Calculated properties

BEEF-vdW gives Ge2Y2S5 (P-3m1, No. 164) a hole eff. mass (directional harmonic avg.) of 1.150 m0, a modulus of rigidity (Hill average) of 15.66 GPa, a modulus of elasticity (Hill average) of 40.41 GPa, an elastic tensor component C11 of 93.31 GPa and an elastic tensor component C12 of 23.84 GPa.
MGGAC gives ZnHgIn2F10 (P-1, No. 2) a hole eff. mass (directional harmonic avg.) of 3.015 m0.
TASK predicts that YAgOSe (R-3m) has a hole eff. mass (directional harmonic avg.) of 1.050 m0.
DFT-PBEsol predicts that Al6PAs2Sb3 (P3m1, No. 156) has a hole eff. mass (directional harmonic avg.) of 0.245 m0, a modulus of rigidity (Hill average) of 33.67 GPa, a modulus of elasticity (Hill average) of 85.62 GPa, an elastic tensor component C11 of 112.2 GPa and an elastic tensor component C12 of 38.77 GPa.
DFT-PBEsol predicts that Na2ZnSnTe4 (I-4, No. 82) has a hole eff. mass (directional harmonic avg.) of 0.386 m0, a modulus of rigidity (Hill average) of 4.59 GPa, a modulus of elasticity (Hill average) of 12.75 GPa, an elastic tensor component C11 of 40.17 GPa and an elastic tensor component C12 of 20.64 GPa.
DFT (LDA) predicts that Pb2CdS2Se (P3m1, No. 156) has a hole eff. mass (directional harmonic avg.) of 0.317 m0.
hybrid DFT (HSE06) predicts that NaICl6 (R-3) (remark: doubtful) has a hole eff. mass (directional harmonic avg.) of 7.372 m0.
DFT (LDA) predicts that Mg2CdZnS4 (P-4m2, No. 115) (remark: doubtful) has a hole eff. mass (directional harmonic avg.) of 0.467 m0.
r²SCAN+rVV10 gives MgGe2I6 (C2/m, No. 12) (remark: doubtful) a hole eff. mass (directional harmonic avg.) of 0.907 m0.
TASK predicts that half-Heusler TiCoAs (remark: doubtful) has a hole eff. mass (directional harmonic avg.) of 0.615 m0.
r²SCAN+D3(BJ) gives PoSe2 (C2/m, No. 12) (remark: doubtful) a hole eff. mass (directional harmonic avg.) of 0.183 m0.
DFT-PBEsol predicts that CaLi4P2 (R-3m, No. 166) has a hole eff. mass (directional harmonic avg.) of 0.405 m0, a modulus of rigidity (Hill average) of 40.29 GPa, a modulus of elasticity (Hill average) of 93.87 GPa, an elastic tensor component C11 of 115.2 GPa and an elastic tensor component C12 of 21.90 GPa.
r²SCAN+rVV10 gives Cs2Sn2BrCl5 (Cm) a hole eff. mass (directional harmonic avg.) of 0.722 m0.
PBEsol+D3 gives CaAl2Ge2O8 (P-3) (remark: doubtful) a hole eff. mass (directional harmonic avg.) of 4.797 m0.
DFT (r2SCAN) predicts that K2TlPO4 (I-42m, No. 121) (remark: doubtful) has a hole eff. mass (directional harmonic avg.) of 4.695 m0.
DFT-PBEsol predicts that KHClI (Pm, No. 6) (remark: doubtful) has a hole eff. mass (directional harmonic avg.) of 1.367 m0.